Computed values

RuO2 in P42/mnm, +1.5% uniaxial strain along [100]
functional: PBEsol+DMFT
highest long-lived on-site d-electron moment in the paramagnetic (PM) phase: 0.688 μ_B
largest equal-time local magnetic moment of any d shell: 1.673 μ_B
mass enhancement m*/m: 1.710

TiCo in No. 123, keeping the CoMn lattice
functional: PBEsol+DMFT
highest long-lived on-site d-electron moment in the paramagnetic (PM) phase: 0.310 μ_B
largest equal-time local magnetic moment of any d shell: 1.649 μ_B
mass enhancement m*/m: 1.422

TiW2 in P-3m1
functional: PBEsol+DMFT
highest long-lived on-site d-electron moment in the paramagnetic (PM) phase: 0.193 μ_B
largest equal-time local magnetic moment of any d shell: 1.598 μ_B
mass enhancement m*/m: 1.110

Al₃CuTi₂ in No. 65
functional: PBEsol+DMFT
highest long-lived on-site d-electron moment in the paramagnetic (PM) phase: 0.201 μ_B
largest equal-time local magnetic moment of any d shell: 1.662 μ_B
mass enhancement m*/m: 1.206

Ti₂YN₃ in No. 164, keeping the YHf₂N₃ lattice
functional: PBEsol+DMFT
highest long-lived on-site d-electron moment in the paramagnetic (PM) phase: 0.132 μ_B
largest equal-time local magnetic moment of any d shell: 1.404 μ_B
mass enhancement m*/m: 1.222

β-TiBr₃, pressure: 3 GPa
functional: PBEsol+DMFT
highest long-lived on-site d-electron moment in the paramagnetic (PM) phase: 0.412 μ_B
largest equal-time local magnetic moment of any d shell: 1.442 μ_B
mass enhancement m*/m: 1.428

TiMoN in P4/mmm
functional: PBEsol+DMFT
highest long-lived on-site d-electron moment in the paramagnetic (PM) phase: 0.194 μ_B
largest equal-time local magnetic moment of any d shell: 1.786 μ_B
mass enhancement m*/m: 1.177

NiVBaSb₂ in No. 119
functional: PBEsol+DMFT
highest long-lived on-site d-electron moment in the paramagnetic (PM) phase: 1.617 μ_B
largest equal-time local magnetic moment of any d shell: 2.492 μ_B
mass enhancement m*/m: 2.886

SbRh3 in Pm-3m
functional: PBEsol+DMFT
highest long-lived on-site d-electron moment in the paramagnetic (PM) phase: 0.053 μ_B
largest equal-time local magnetic moment of any d shell: 1.226 μ_B
mass enhancement m*/m: 1.164

Ti3TaN in Pm-3m
functional: PBEsol+DMFT
highest long-lived on-site d-electron moment in the paramagnetic (PM) phase: 0.071 μ_B
largest equal-time local magnetic moment of any d shell: 1.563 μ_B
mass enhancement m*/m: 1.127

Ga₂Pd₂Ge in No. 164
functional: PBEsol+DMFT
highest long-lived on-site d-electron moment in the paramagnetic (PM) phase: 0.013 μ_B
largest equal-time local magnetic moment of any d shell: 0.750 μ_B
mass enhancement m*/m: 1.011

Pt₂RuZr₃ in No. 123
functional: PBEsol+DMFT
highest long-lived on-site d-electron moment in the paramagnetic (PM) phase: 0.050 μ_B
largest equal-time local magnetic moment of any d shell: 1.480 μ_B
mass enhancement m*/m: 1.024

AlAgIrNb in No. 216
functional: PBEsol+DMFT
highest long-lived on-site d-electron moment in the paramagnetic (PM) phase: 0.078 μ_B
largest equal-time local magnetic moment of any d shell: 1.724 μ_B
mass enhancement m*/m: 1.082

monoclinic double perovskite CrSr₂SbO₆ in No. 12
functional: PBEsol+DMFT
highest long-lived on-site d-electron moment in the paramagnetic (PM) phase: 2.920 μ_B
largest equal-time local magnetic moment of any d shell: 3.058 μ_B

Ga₂PdPtTi₂ in No. 187, pressure: 12 GPa
functional: PBEsol+DMFT
highest long-lived on-site d-electron moment in the paramagnetic (PM) phase: 0.137 μ_B
largest equal-time local magnetic moment of any d shell: 1.615 μ_B
mass enhancement m*/m: 1.149

Ag2TiCl6 in R-3, on the lattice of Ag2ZrCl6
functional: PBEsol+DMFT
highest long-lived on-site d-electron moment in the paramagnetic (PM) phase: 0.021 μ_B
largest equal-time local magnetic moment of any d shell: 1.283 μ_B